Computed values

With GGA-PBE, we obtain for the SrAs(10-10) surface (P-62m) (film 14.3 angstroms in thickness) (remark: doubtful) a DOS within ~0.2 eV of EF of 0.191 states/eV per atom. With r²SCAN, we obtain for the Ta3Mo3N4(110) surface (P4mm) (film 6.5 angstroms in thickness) a DOS within ~0.2 eV of EF of 0.551 states/eV per atom.